When HCOO adsorbed on Mo(321) already carrying 6.3 Br adatoms per square nanometre (periodic surface cell of 1.11 square nanometres) is calculated with r2SCAN+rVV10//rev-vdW-DF2 (remark: the same calculation in rev-vdW-DF2 missed its lab check on clean surfaces), the formation energy taking H₂O(g), CH₄(g) and H₂(g) as reference states is 0.77 eV and the shift in adsorption energy vs. the clean surface (positive if weaker) is 1.16 eV.